Simulation summary

Calculations on the S–Ta complex (SO–TaHf) in monoclinic HfO<sub>2</sub> (P2<sub>1</sub>/c) (charge -1, spin 1, on the O site with 3 Hf at a mean 2.08 Å, about C1 symmetry, nucleus: Ta with 6 O at 2.14 to 2.24 Å and 1 S at 2.33 Å, part of the defect and with the most spin) with hybrid DFT (HSE06) (remark: transition-metal guests' couplings missed their lab check; much of the isotropic part may be the PAW potential's error; the PAW potential made test molecules' isotropic parts too large; the orbital term is left out, and may be large; the isotropic part lacks core polarization; in a test radical the isotropic part was over 25% off the all-electron value) yield a ¹⁸¹Ta principal hyperfine constant of smallest magnitude of -336 MHz, a ¹⁸¹Ta principal hyperfine constant of second-largest magnitude of -397 MHz and a ¹⁸¹Ta hyperfine tensor principal value of largest magnitude of -399 MHz.